With the study of adsorption in HSE06+D4 (starting from r²SCAN+rVV10's structures), we obtain for the (0 1 0) facet of CaHg$_{2}$Te$_{3}$ (Cc, monoclinic) an adsorption energy ΔE_S calculated with HSE06+D4 of -0.11 eV.
With r²SCAN, we obtain for the (1 1 0) facet of B33 HfPt a work function φ of 4.41 eV.
Calculations on Zr$_{15}$AlSi$_{16}$ (C2, monoclinic) with r²SCAN yield a calculated E$_{gap}$ of 0.00 eV.
With r²SCAN, we obtain for the (0 1 0) facet of Zr$_{2}$Zn$_{2}$In (Cmmm, orthorhombic) a work function φ of 4.52 eV.
With r²SCAN+rVV10, we obtain for Ni(C$_{2}$H$_{3}$N)$_{2}$Br$_{2}$·4H$_{2}$O (P2$_{1}$/c, monoclinic) a mass density of 2.05 g/cm3, an energy relative to competing phases of 142 meV/atom and a cohesive energy of 3.99 eV per atom.
With r²SCAN+rVV10, we obtain for TiNi3Al2 (P-3m1) a mass density of 6.32 g/cm3, an energy relative to competing phases of 11 meV/atom, a cohesive energy of 5.16 eV per atom and an electronic DOS g(E$_{F}$) of 0.54 per eV per atom.
Calculations on Ca16MnZr15O48 (P-1) with r²SCAN0 yield a mass density of 4.68 g/cm3 and an energy relative to competing phases of 5 meV/atom.
Calculations on YTi4Co5 (P4/mmm) with r²SCAN yield a shear modulus G of 77 GPa and a Young's modulus of 194 GPa.